r²SCAN on r²SCAN+rVV10 geometries gives a vacuum-separated HfO2 (001) slab containing 6 cation planes and constructed from the tetragonal structure (space group P42/nmc) (Miller indices referred to a 3.6 × 3.6 × 5.2 Å cell, under +3% biaxial strain, clean surfaces) (remark: not checked against measurements) an energy of the equally strained crystal that it was cut from relative to the bulk monoclinic (P21/c) phase without strain of 243.6 meV per cation.